PBE0-D3(BJ)//ωB97X-D3(BJ) run on the gas-phase dissociation In(O)Me → InO + CH3 (remark: not checked against measurements) finished: bond dissociation energy (BDE) at 0 K = 2.14 eV
B2GP-PLYP-D3(BJ)//ωB97X-D3(BJ) run on unimolecular gas-phase decomposition of Si(CF3)Cl to SiCl + CF3 (remark: not checked against measurements) finished: bond dissociation energy (BDE) at 0 K = 2.84 eV
PBE0-D3(BJ)//ωB97X-D3(BJ) run on gas-phase dissociation C2HF3 → CHF=CF + F, parent molecule: trifluoroethylene (remark: not checked against measurements) finished: bond dissociation energy (BDE) at 0 K = 5.40 eV
CCSD(T)//ωB97X-D3(BJ) run on gas-phase dissociation BMe(NEt2) → B(NEt2) + CH3 (remark: not checked against measurements) finished: bond dissociation energy (BDE) at 0 K = 2.81 eV
B2GP-PLYP-D3(BJ)//ωB97X-D3(BJ) run on gas-phase dissociation Ta(NtBu)Br → Ta(NtBu) + Br (remark: not checked against measurements; includes a large, rough spin-orbit shift; a ground state's spin is unsure) finished: bond dissociation energy (BDE) at 0 K = 3.92 eV
ωB97M-V//ωB97X-D3(BJ) run on gas-phase dissociation HfCp2 → HfCp + Cp (remark: not checked against measurements; a ground state's spin is unsure) finished: bond dissociation energy (BDE) at 0 K = 4.51 eV
r²SCAN-D4//ωB97X-D3(BJ) run on gas-phase dissociation InH2(iPr) → InH2 + iPr (remark: not checked against measurements) finished: bond dissociation energy (BDE) at 0 K = 1.99 eV
CCSD(T)//ωB97X-D3(BJ) run on removal of one bromine atom from an isolated NClBr molecule to leave NCl (remark: not checked against measurements) finished: bond dissociation energy (BDE) at 0 K = 1.40 eV
B2GP-PLYP-D3(BJ)//ωB97X-D3(BJ) run on the gas-phase dissociation ZnMe(nBu) → Zn(nBu) + CH3 (remark: not checked against measurements) finished: bond dissociation energy (BDE) at 0 K = 3.03 eV
PBE0-D3(BJ)//ωB97X-D3(BJ) run on gas-phase dissociation Si(NMe2)2(OEt) → Si(NMe2)2 + OEt (remark: not checked against measurements; a structure keeps a stray imaginary mode) finished: bond dissociation energy (BDE) at 0 K = 2.84 eV
B2GP-PLYP-D3(BJ)//ωB97X-D3(BJ) run on unimolecular gas-phase decomposition of GeCl3(NC4H8) to GeCl3 + NC4H8, ligand: pyrrolidino (remark: not checked against measurements) finished: bond dissociation energy (BDE) at 0 K = 3.16 eV
CCSD(T)//ωB97X-D3(BJ) run on the gas-phase dissociation TaO2 → TaO + O (remark: not checked against measurements) finished: bond dissociation energy (BDE) at 0 K = 6.65 eV